Computed values

- face-centered cubic Ir(001) slab, d_slab = 13.4 Å: MACE-MPA-0 (machine-learned potential) surface energy 2.85 J m⁻²